formula	method	ΔS_rxn at 298 K and 1 bar [J/(mol K)]	ZPE contribution to the enthalpy of reaction [kJ/mol]
protolysis of Sb(N(CH₃)₂)3 by CH₃OH in the gas phase, giving Sb(N(CH₃)₂)2(CH₃O) and HN(CH₃)₂	ωB97X-D3(BJ)	11.6	3.3